Within r2SCAN with HSE06's shift, a-Al0.52Si0.3Y0.18OxNy (N/(N+O) = 0.13) (remark: a learned potential made the glass) is found to have a calculated Tauc gap of 5.45 eV and an index of refraction (n) for 633 nm light of 1.749.
amorphous Al51Ba39Hf10 oxide was studied in r2SCAN with HSE06's shift (remark: a learned potential made the glass), where its calculated Tauc gap equals 5.27 eV and its index of refraction (n) for 633 nm light equals 1.753.
Within r2SCAN+rVV10, a-Ge36Sb18Se46 (remark: a learned potential made the glass) is found to have a density (d) of 5.030 g/cm³, a Young's modulus E of 30.3 GPa, an average coordination number of 2.94, a mean bond distance of 2.540 Å and a formation energy E_f of -0.0972 eV per atom.
Within DFT-r2SCAN, a-In2O3-SnO2-SiO2 (23.8 mol% SnO2 and 17.5 mol% SiO2, balance In2O3) (remark: a learned potential made the glass) is found to have an ε_s of 15.0.
Within DFT-r2SCAN, a-Si0.77Ca0.23OxNy (N/(N+O) = 0.52) (remark: a learned potential made the glass) is found to have an ε_s of 8.94.
a-Ge21P15Se29Te35 was studied in DFT-r2SCAN (remark: a learned potential made the glass), where its ε_s equals 17.5.
Within r2SCAN with HSE06's shift, a-S21Se71Sn8 (remark: a learned potential made the glass) is found to have an index of refraction (n) for 1550 nm light of 2.573.
Within DFT-r2SCAN, a-Al2O3-SiO2-K2O (30.5 mol% SiO2 and 9.3 mol% K2O, balance Al2O3) (remark: a learned potential made the glass) is found to have an ε_s of 6.95.
Within r2SCAN with HSE06's shift, amorphous Ga64In29Sn7 oxide (remark: a learned potential made the glass) is found to have an index of refraction (n) for 633 nm light of 1.973.
a-Si0.35N0.33H0.21C0.11 (ρ = 2.658 g/cm³) was studied in r2SCAN+rVV10 (remark: a learned potential made the glass), where its Young's modulus E equals 206 GPa, its mean bond distance equals 1.798 Å, its formation energy E_f equals -0.625 eV per atom and its P equals -1.7 GPa.
Within r2SCAN with HSE06's shift, a-Hf0.89Al0.11OxNy (N/(N+O) = 0.43) (remark: a learned potential made the glass) is found to have a calculated Tauc gap of 3.38 eV and an index of refraction (n) for 633 nm light of 2.380.
amorphous In2O3/Al2O3/Ga2O3-doped SnO2 (10.6 mol% In2O3, 3.5 mol% Al2O3 and 3.5 mol% Ga2O3) was studied in r2SCAN with HSE06's shift (remark: a learned potential made the glass), where its calculated Tauc gap equals 2.22 eV and its index of refraction (n) for 633 nm light equals 2.067.
a-In2O3-SiO2-Ga2O3 (30.5 mol% SiO2 and 7.6 mol% Ga2O3, balance In2O3) was studied in r2SCAN with HSE06's shift (remark: a learned potential made the glass), where its index of refraction (n) for 633 nm light equals 1.970.
Within r2SCAN with HSE06's shift, amorphous Ge36Ga24Se33S7 (remark: a learned potential made the glass; this method failed a lab check: Tauc gap, between like materials) is found to have a calculated Tauc gap of 0.982 eV.
a-Ge37S63 was studied in r2SCAN+rVV10 (remark: a learned potential made the glass), where its density (d) equals 2.968 g/cm³, its Young's modulus E equals 22.2 GPa, its average coordination number equals 2.71, its mean bond distance equals 2.248 Å and its formation energy E_f equals -0.275 eV per atom.
Within r2SCAN with HSE06's shift, amorphous Ge35As33Te32 (remark: a learned potential made the glass; this method failed a lab check: Tauc gap, between like materials) is found to have a calculated Tauc gap of 0.337 eV.
a-Al2O3-SiO2-Li2O (38.7 mol% SiO2 and 13.7 mol% Li2O, balance Al2O3) was studied in r2SCAN with HSE06's shift (remark: a learned potential made the glass), where its calculated Tauc gap equals 5.86 eV and its index of refraction (n) for 633 nm light equals 1.606.
Within r2SCAN with HSE06's shift, a-As26Se45Te29 (remark: a learned potential made the glass; this method failed a lab check: Tauc gap, between like materials) is found to have a calculated Tauc gap of 1.05 eV.
amorphous Si47Al28Y25 oxide was studied in DFT-HSE06 (remark: a learned potential made the glass), where its calculated bandgap energy with band tails included equals 5.77 eV.
a-MgO-Al2O3-SiO2 (36.7 mol% SiO2 and 18.3 mol% Al2O3, balance MgO) was studied in r2SCAN with HSE06's shift (remark: a learned potential made the glass), where its calculated Tauc gap equals 5.57 eV and its index of refraction (n) for 633 nm light equals 1.608.
a-Ti0.42Te0.58O2 was studied in r2SCAN+rVV10 (remark: a learned potential made the glass), where its density (d) equals 4.902 g/cm³, its Young's modulus E equals 60.5 GPa, its average cation coordination equals 4.53, its mean bond distance equals 1.941 Å and its formation energy E_f equals -2.01 eV per atom.
Within r2SCAN with HSE06's shift, amorphous Zn64In18Sn18 oxide (remark: a learned potential made the glass) is found to have an index of refraction (n) for 633 nm light of 2.118.
Within DFT-r2SCAN, amorphous B34Co66 alloy (remark: a learned potential made the glass) is found to have a density (d) of 7.962 g/cm³, an average coordination number of 11.8, a mean bond distance of 2.315 Å and a formation energy E_f of -0.0243 eV per atom.
Within r2SCAN+rVV10, a-SiO2-ZrO2-Al2O3 (17.3 mol% ZrO2 and 8.1 mol% Al2O3, balance SiO2) (remark: a learned potential made the glass) is found to have a density (d) of 2.841 g/cm³, a Young's modulus E of 79.5 GPa, an average cation coordination of 4.26, a mean bond distance of 1.733 Å and a formation energy E_f of -3.08 eV per atom.
Within DFT-r2SCAN, a-Zn0.4In0.34Sn0.26O1.43 (remark: a learned potential made the glass) is found to have an ε_s of 15.3.
Within DFT-r2SCAN, a-Al2O3-SrO-SiO2 (41.8 mol% Al2O3 and 14.2 mol% SiO2, balance SrO) (remark: a learned potential made the glass) is found to have an ε_s of 9.17.
a-Ga17Se83 was studied in r2SCAN with HSE06's shift (remark: a learned potential made the glass), where its index of refraction (n) for 1550 nm light equals 2.643.
Within DFT-r2SCAN, a-Ta2O5-TiO2-Al2O3 (25.9 mol% Ta2O5 and 22.2 mol% Al2O3, balance TiO2) (remark: a learned potential made the glass) is found to have an ε_s of 17.1.
Within a learned potential, a-Ge0.4Te0.6 is found to have a mass per unit volume of 5.439 g/cm³, an atomic density of 31.01 atoms/nm³ and an average coordination number of 2.965.
a-Al2O3-GeO2-SiO2 (38.3 mol% GeO2 and 19.9 mol% SiO2, balance Al2O3) was studied in r2SCAN+rVV10 (remark: a learned potential made the glass), where its density (d) equals 3.487 g/cm³, its Young's modulus E equals 124 GPa, its average cation coordination equals 4.59, its mean bond distance equals 1.791 Å and its formation energy E_f equals -2.71 eV per atom.
amorphous Sb35Te54S11 was studied in r2SCAN with HSE06's shift (remark: a learned potential made the glass; this method failed a lab check: Tauc gap, between like materials), where its calculated Tauc gap equals 0.732 eV.
a-Si0.67H0.2C0.13 (ρ = 2.402 g/cm³) was studied in r2SCAN+rVV10 (remark: a learned potential made the glass), where its Young's modulus E equals 115 GPa, its average coordination number equals 4.03, its mean bond distance equals 2.230 Å, its formation energy E_f equals 0.218 eV per atom and its P equals 3.8 GPa.